Calculated properties

## Zr₂Cr₄Si₅ (Ibam, No. 72), (010) surface, outermost layer Si, subsurface Cr
DFT-r2SCAN results
work function: 4.97 eV

## Mg2Ni3P (R-3m), (01-12) surface, ending in Mg over 2 Ni
DFT-r2SCAN results
work function: 3.57 eV

## Mg₂PdIn (P4/mmm, No. 123), (102) surface, outermost layer Mg, subsurface PdIn
DFT-r2SCAN results
work function: 4.00 eV

## NiGa₅ (I4/mcm, No. 140), (101) surface, outermost layer half a layer of Ga, subsurface Ga
DFT-r2SCAN results
work function: 4.39 eV